neutral complex [Ta(C6H10NO4)(OH)2(H2O)] in water, distorted pentagonal bipyramidal, singlet, ligand bound by 2 alcohol O, 1 amine N and 1 carboxyl O; ligand, in any protonation state: bicinate by ωB97M-V/SMD//B3LYP-D4 with no outer waters => intrinsic atomic orbital charge on Ta 1.92 e, intrinsic atomic orbital charge on the bicinate ligand -1.25 e, mean intrinsic atomic orbital charge per hydroxide ligand -0.43 e, intrinsic atomic orbital charge on the water ligand 0.19 e, intrinsic atomic orbital charge on the most positive H 0.439 e